- KIn2Ga2 (space group I4/mmm, No. 139), (100) face, 4.6 Å film: DFT (PBE) (remark: doubtful) DOS within ~0.2 eV of EF 0.524 states/eV per atom
- vanadium diboride (VB2), film, in (11-20) orientation,, about 8 Å thick, with Cr for the outermost V: DFT (PBE) DOS within ~0.2 eV of EF 0.498 states/eV per atom, degree of spin polarisation around EF 46.91 %, maximum local spin moment 1.241 μ_B
- rock-salt NbC (space group Fm-3m), (001) surface, 13.3 Å film: DFT-LDA DOS within ~0.2 eV of EF 0.330 states/eV per atom
- WIrO4 (space group P21/c, No. 14), (001) face, 5.2 Å film: DFT-LDA DOS within ~0.2 eV of EF 0.582 states/eV per atom